Simulation summary

ordered Cd0.5Zn0.5Te (space group #122)
functional: TASK
theoretical TASK lowest direct band gap minus fundamental band gap: 0.00 eV

Mg3ZnS4 (space group P-43m)
functional: TASK
theoretical TASK lowest direct band gap minus fundamental band gap: 0.00 eV

clinopyroxene ZnSiO3
functional: TASK
theoretical TASK lowest direct band gap minus fundamental band gap: 0.10 eV

ilmenite-type CuVO3 (space group R-3)
functional: TASK
theoretical TASK lowest direct band gap minus fundamental band gap: 0.04 eV

Pr3GaO6 (space group #36)
functional: TASK
remark: 4f levels left out
theoretical TASK lowest direct band gap minus fundamental band gap: 0.15 eV

Ca3AlN3 (space group #14)
functional: TASK
theoretical TASK lowest direct band gap minus fundamental band gap: 0.06 eV

YSbSe3 (space group #62)
functional: TASK
theoretical TASK lowest direct band gap minus fundamental band gap: 0.08 eV

Au9Si2O8(NO3) (space group #1)
functional: TASK
theoretical TASK lowest direct band gap minus fundamental band gap: 0.05 eV